r2SCAN+rVV10//rev-vdW-DF2 run on NiSi(010) surface step NH3(ad) → NH2(ad) + H(ad) (Ni/Si-terminated, cell edges b < a < c) (remark: not checked against measurements) finished: ΔEr (each adsorbed species calculated separately) = -0.40 eV